Calculated properties

With r²SCAN, we obtain for MgYGaSnN4 in #6 (lattice parameters set to MgInGaSnN4 values) a calculated direct gap Eg,dir of 1.489 eV.